Simulation summary

Compound & Method & Remark & Result \\
\hline
non-crystalline Ag–As–S (5 at.% Ag, 37 at.% As and 58 at.% S) & r2SCAN+rVV10 & a learned potential made the glass & density 3.431 g/cm3; Young modulus 19.3 GPa; average coordination number 2.58; average bond distance 2.329 Å; formation energy -0.0498 eV atom⁻¹ \\
amorphous Al40Si25P20Ti15 oxide & r2SCAN+rVV10 & a learned potential made the glass & density 2.672 g/cm3; Young modulus 83.0 GPa; mean cation coordination number 4.26; average bond distance 1.711 Å; formation energy -2.97 eV atom⁻¹ \\
non-crystalline silicon magnesium oxide (Mg/(Si+Mg) = 0.11) & a learned potential & - & density 2.237 g/cm3; number of atoms per unit volume 67.23 atoms/nm³; mean cation coordination number 4.044 \\
non-crystalline HfTaMgOx (Hf:Ta:Mg = 74:14:12) & r2SCAN+rVV10 & a learned potential made the glass & density 8.743 g/cm3; Young modulus 139 GPa; mean cation coordination number 6.14; average bond distance 2.078 Å; formation energy -3.56 eV atom⁻¹ \\
amorphous Zr78Nb22 & DFT-r2SCAN & a learned potential made the glass & density 6.847 g/cm3; average coordination number 12.4; average bond distance 3.165 Å; formation energy 0.150 eV atom⁻¹ \\
non-crystalline Ge–Si–S (17 at.% Ge, 33 at.% Si and 50 at.% S) & r2SCAN+rVV10 & a learned potential made the glass & density 2.416 g/cm3; Young modulus 25.7 GPa; average coordination number 2.96; average bond distance 2.249 Å; formation energy -0.360 eV atom⁻¹ \\
non-crystalline SnInZnWOx (Sn:In:Zn:W = 36:32:24:8) & r2SCAN+rVV10 & a learned potential made the glass & density 6.642 g/cm3; Young modulus 105 GPa; mean cation coordination number 5.47; average bond distance 2.068 Å; formation energy -1.80 eV atom⁻¹ \\
amorphous Hf79Nb21 oxide & r2SCAN+rVV10 & a learned potential made the glass & density 8.297 g/cm3; Young modulus 136 GPa; mean cation coordination number 6.34; average bond distance 2.077 Å; formation energy -3.52 eV atom⁻¹ \\
non-crystalline AlHfSiOx (Al:Hf:Si = 37:36:27) & r2SCAN+rVV10 & a learned potential made the glass & density 5.466 g/cm3; Young modulus 134 GPa; mean cation coordination number 5.10; average bond distance 1.915 Å; formation energy -3.31 eV atom⁻¹ \\
non-crystalline Al-Si-B-O-N (cation ratio Al:Si:B = 74:18:8, N/(N+O) = 0.34) & r2SCAN+rVV10 & a learned potential made the glass & density 2.960 g/cm3; Young modulus 165 GPa; mean cation coordination number 4.17; average bond distance 1.787 Å; formation energy -2.41 eV atom⁻¹ \\
amorphous Ga51Si30Zn19 oxide & r2SCAN+rVV10 & a learned potential made the glass & density 4.237 g/cm3; Young modulus 91.2 GPa; mean cation coordination number 4.32; average bond distance 1.836 Å; formation energy -2.25 eV atom⁻¹ \\
non-crystalline InGaGeOx (In:Ga:Ge = 72:21:7) & r2SCAN+rVV10 & a learned potential made the glass & density 6.427 g/cm3; Young modulus 113 GPa; mean cation coordination number 5.37; average bond distance 2.093 Å; formation energy -1.83 eV atom⁻¹ \\